Computed values

rev-vdW-DF2 run on dissociation of adsorbed HCOOH into adsorbed COOH and H on Rh(111) with 1.3 preadsorbed Cp ligands per nm², surface cell area 1.57 nm² (remark: this method missed its lab check on clean surfaces' barriers; any barrier to entering the layer is left out) finished: saddle-point energy with respect to the gaseous reactant = -0.36 eV
r2SCAN+rVV10//rev-vdW-DF2 run on HCHO(ads) → CH2(ads) + O(ads) on Ru(0001) at a CH3 precoverage of 5.9 nm⁻², surface cell area 1.02 nm² (remark: the same calculation in rev-vdW-DF2 missed its lab check on clean surfaces' barriers; any barrier to entering the layer is left out) finished: saddle-point energy with respect to the gaseous reactant = -0.31 eV
optB88-vdW//rev-vdW-DF2 run on reaction Co(iPr-dad)2* → Co(CH3CH(CH3)NCHCNCH(CH3)CH3)(iPr-dad)* + H* on Si-terminated CoSi2(111) precovered with 6.1 H per nm², 1.49 nm² cell, iPr-dad: 1,4-diisopropyl-1,4-diazabutadiene (remark: the same calculation in rev-vdW-DF2 missed its lab check on clean surfaces' barriers; any barrier to entering the layer is left out) finished: saddle-point energy with respect to the gaseous reactant = -0.33 eV
RPBE//rev-vdW-DF2 run on formation of CH3CHI* and H* from CH3CH2I* on the Ir(111) slab with EtCp preadsorbed at a surface density of 1.9 nm⁻², surface cell area 1.61 nm² (remark: any barrier to entering the layer is left out; a reactant or product has no intact minimum) finished: saddle-point energy with respect to the gaseous reactant = 1.63 eV
rev-vdW-DF2 run on the reaction SiHCl3* → SiCl3* + H* on Si-terminated IrSi(011) (axes b < a < c) precovered with 5.1 F per nm², 1.57 nm² cell (remark: this method missed its lab check on clean surfaces' barriers; any barrier to entering the layer is left out) finished: saddle-point energy with respect to the gaseous reactant = -0.11 eV
rev-vdW-DF2 run on elementary step Si3H8* → SiH3SiH2* + SiH3* on the Si-terminated C54-TiSi2(111) slab bearing 15.4 F per nm², surface cell area 1.36 nm² (remark: this method missed its lab check on clean surfaces' barriers; the layer has a lower arrangement that the search missed; the surface itself rearranges; counts from the reactant's rearranged layer; the top may be too high, as its layer is in a higher form than the reactant's; may include a further rebuilding of the surface; only an estimate, as no saddle converged) finished: saddle-point energy with respect to the gaseous reactant = 2.48 eV
RPBE//rev-vdW-DF2 run on RhF6* → RhF5* + F* on Si-terminated RhSi(011) (MnP type, b < a < c) with 20.2 Rh nm⁻² preadsorbed, surface cell area 1.58 nm² finished: saddle-point energy with respect to the gaseous reactant = -4.03 eV, transition-state destabilisation relative to the clean surface, both energies referenced to the gas (positive = less stable) = 1.17 eV
r2SCAN+rVV10//rev-vdW-DF2 run on *MoOCl3 → *MoCl3 + *O on Mo(110) predosed with aluminum to 14.3 atoms nm⁻², surface cell area 1.12 nm² (remark: the same calculation in rev-vdW-DF2 missed its lab check on clean surfaces' barriers; further bonds break past the saddle) finished: saddle-point energy with respect to the gaseous reactant = -3.63 eV, transition-state destabilisation relative to the clean surface, both energies referenced to the gas (positive = less stable) = 1.57 eV